strontium silver fluoride SrAg$_{6}$F$_{8}$ (R$\bar{3}$, No. 148), neutral V$_\text{Ag}$ center, 30-atom simulation cell
functional: vdW-DF-cx
total spin magnetic moment of the cell: 0.973 μ_B
largest local spin magnetic moment μ$_{spin}$: 0.162 μ_B

LiHFeAsO5 (P-1), N substituting for O (site 4 of 5), 1 in 20
functional: DFT (PBEsol)
remark: not the ground state; doubtful: the cells may be in different spin or electronic states, so their differences needn't come from the stated change
total spin magnetic moment of the cell: 17 μ_B

vanadium bromide VBr$_{2}$ (P$\bar{3}$m1, No. 164), neutral Br$_\text{i}$ center, 27-atom simulation cell
functional: r²SCAN+D3(BJ)
remark: not the ground state
total spin magnetic moment of the cell: 26 μ_B
largest local spin magnetic moment μ$_{spin}$: 2.713 μ_B

low-pressure Mg$_{3}$BN$_{3}$, Lu$_\text{Mg}$ center (4-fold site), 1 of 24 replaced
functional: PBEsol+SOC
remark: doubtful
total spin magnetic moment of the cell: 0.556 μ_B
largest local spin magnetic moment μ$_{spin}$: 0.013 μ_B